monoclinic lithium calcium manganese nitride (Li₄Ca₃Mn₂N₆) in C2/m, #12 was studied in r2SCAN meta-GGA, where its electron band mass equals 1.10 mₑ.
HgCo2Cl6 in C2/c was studied in r2SCAN+U+rVV10, where its ⟨q_Bader⟩(Hg) equals 0.94 e, its ⟨q_Bader⟩(Co) equals 1.23 e and its ⟨q_Bader⟩(Cl) equals -0.57 e.
cubic potassium hexachlorotechnetate in Fm-3m, #225 was studied in r2SCAN+rVV10, where its Cl quadrupolar asymmetry parameter ηQ equals 0.01, its size of the Cl NMR quadrupolar coupling CQ equals 27.1 MHz and its Cl NQR frequency ν_NQR (highest line) equals 13.5 MHz.
Mn8Ga4CN3 in P-3m1 was studied in r2SCAN meta-GGA, where its Fermi-level density of states equals 0.44 per eV per atom.
monoclinic calcium silver silicide (Ca₃Ag₄Si₂) in C2/m, #12 was studied in r2SCAN meta-GGA, where its small-sphere absorption in water over the 400–700 nm range equals 28 μm²/μm³ and its small-sphere absorption in water over the 700–1350 nm range equals 6.4 μm²/μm³.
Within r2SCAN meta-GGA, trigonal Mg-Ag-In compound MgAg₂In₂ in P-3m1, #164 is found to have a hyperbolic bandwidth of 0.00 eV and an average interband ε₂ between 800 and 2500 nm of 19.
rhombohedral Ni₇(TeO₃)₆Cl₂ in R-3, #148 was studied in r2SCAN+U shifted to the HSE06 gap, where its long-wavelength refractive index equals 2.00, its electronic dielectric constant equals 3.99, its n(589 nm) equals 2.05, its Δn(λ → ∞) equals 0.032, its optical birefringence at 589 nm equals 0.037 and its Abbe number equals 27.
trigonal Li-Zn-Al compound Li₅Zn₂Al₂ in P-3m1, #164 was studied in r2SCAN meta-GGA, where its Vzz(Zn) equals 2.43 ×10²¹ V/m², its Zn quadrupolar asymmetry parameter ηQ equals 0.00, its size of the Zn NMR quadrupolar coupling CQ equals 7.16 MHz, its Zn NQR frequency ν_NQR (highest line) equals 2.15 MHz, its Vzz(Al) equals 0.51 ×10²¹ V/m² and its Al quadrupolar asymmetry parameter ηQ equals 0.00.
Within r2SCAN meta-GGA, Ag5Al in Cm is found to have a color coordinate L* of 93, a CIE a* of -2, a CIELAB b* (+ yellow, − blue) of 8 and a CIELAB chroma C* of 8.
Within r2SCAN meta-GGA, tetragonal tantalum iron germanide (Ta₄FeGe₃) in I4/mcm, #140 is found to have a free-carrier plasma frequency of 2.46 eV, an rms band velocity at the Fermi level of 2.95 ×10⁵ m/s, a λ × ρ0 of 26.1 ×10⁻¹⁶ Ω m², a lowest Drude plasma frequency of 2.21 eV, a largest intraband plasma frequency of 2.90 eV and an electrical resistivity times electron mean free path (ρ·λ) for transport along the best axis of 21.2 ×10⁻¹⁶ Ω m².
rhombohedral magnesium aluminum germanide (MgAl₃Ge₃) in R-3, #148 was studied in r2SCAN meta-GGA, where its reflectivity (450 nm) equals 52 %, its reflectivity (550 nm) equals 43 %, its reflectivity (633 nm) equals 36 % and its reflectivity (650 nm) equals 35 %.
monoclinic copper tin sulfide (Cu₅Sn₂S₇) in C2, #5 was studied in r2SCAN meta-GGA, where its shear elastic modulus equals 29.3 GPa, its elastic modulus equals 78.1 GPa, its Poisson's ratio equals 0.33, its mass density equals 4.74 g/cm³, its bulk modulus −V(∂P/∂V) equals 78.3 GPa and its elastic anisotropy (universal index) equals 1.0.
tetragonal Mg-Cr-Sn compound MgCrSn₄ in I4/mcm, #140 was studied in r2SCAN meta-GGA, where its nearest-neighbour bond length d(Cr–Sn) equals 2.93 Å and its nearest-neighbour bond length d(Mg–Cr) equals 2.93 Å.
monoclinic potassium yttrium actinium oxide (K₃YAc₂O₆) in C2/m, #12 was studied in r2SCAN meta-GGA, where its ⟨q_Bader⟩(K) equals 0.81 e, its ⟨q_Bader⟩(Y) equals 2.17 e, its ⟨q_Bader⟩(Ac) equals 2.16 e and its ⟨q_Bader⟩(O) equals -1.49 e.
rhombohedral zinc indium oxide (Zn₃In₂O₆) in R3m, #160 was studied in r2SCAN meta-GGA, where its nearest-neighbour bond length d(Zn–O) equals 1.94 Å and its nearest-neighbour bond length d(In–O) equals 1.97 Å.
Within r2SCAN meta-GGA, trigonal tantalum niobium gallium carbide (Ta₃NbGa₂C₂) in P3m1, #156 is found to have a Ga 4p orbital occupancy per atom of 2.2, a Ga 4p-band center vs. EF (occupied states) of -3.42 eV, a C 2p orbital occupancy per atom of 3.2 and a C 2p-band center vs. EF (occupied states) of -5.25 eV.